Simulation summary

According to DFT-LDA, an atomically thin sheet of MnCl₃ has an IP of 6.1 eV. At the DFT (PBEsol) level, an atomically thin sheet of Hf₂TiSe₆ (εxx = +2%, other strain components zero, x ∥ shortest lattice vector) shows an IP of 5.4 eV. According to DFT (PBE), an atomically thin sheet of SnBiSbTe₄ (biaxially strained in plane by +1.5%) has an IP of 5.2 eV. According to DFT (PBEsol), a sheet of In2Ga2Se3Te (remark: doubtful) has an IP of 5.2 eV. According to DFT (PBE), an atomically thin sheet of PTeSbSe₂ (remark: doubtful) has an IP of 4.7 eV. According to DFT-LDA, an atomically thin sheet of Pb₂Sn₂I₇Br (remark: doubtful) has an IP of 6.4 eV. According to HSE06 hybrid DFT, an atomically thin sheet of GeSb₂SeTe₃ (remark: doubtful) has an IP of 5.3 eV. At the DFT (PBEsol) level, an atomically thin sheet of Hf₃S₄Se₂ (biaxially strained in plane by +0.75%) shows an IP of 6.0 eV. According to HSE06 hybrid DFT, an atomically thin sheet of CdMnCl₄ (biaxially strained in plane by +1.2%) has an IP of 7.9 eV. At the DFT (PBE) level, an atomically thin sheet of AuBr shows an IP of 5.8 eV. According to DFT (PBE), a sheet of W2Se3Te (remark: doubtful) has an IP of 5.2 eV. At the DFT (PBE) level, an atomically thin sheet of GeO shows an IP of 5.6 eV. According to DFT (PBEsol), a sheet of Sb2Te3 has an IP of 5.0 eV. At the DFT (PBEsol) level, an atomically thin sheet of Bi₂InSbTe₆ (remark: doubtful) shows an IP of 5.2 eV. At the DFT-LDA level, a sheet of GaTe (-1.2% biaxial strain in its plane) shows an IP of 5.5 eV. At the revPBE level, an atomically thin sheet of GeTe shows an IP of 4.2 eV. According to rev-vdW-DF2, an atomically thin sheet of SnPtS₂Se₂ (remark: doubtful) has an IP of 5.5 eV. At the HSE06@PBE level, an atomically thin sheet of ordered Hf₀.₅Zr₀.₅Se₂ (biaxially strained in plane by +2.4%) shows an IP of 6.2 eV. At the DFT (PBE) level, an atomically thin sheet of In₂Te₃ (keeping the Sb₂Te₃ lattice) shows an IP of 4.9 eV. At the DFT (PBEsol) level, an atomically thin sheet of CuI shows an IP of 4.8 eV. At the DFT (PBE) level, an atomically thin sheet of GeS (remark: doubtful: it relaxed to a cell whose proportions differ from the given one's by over 8%) shows an IP of 5.1 eV. According to DFT (PBEsol), an atomically thin sheet of ZrSSe (biaxially strained in plane by +1%) (remark: doubtful) has an IP of 5.9 eV. According to DFT (PBEsol), a sheet of WO2 has an IP of 6.3 eV. At the DFT (PBEsol) level, a sheet of BiSbTe3 shows an IP of 5.1 eV.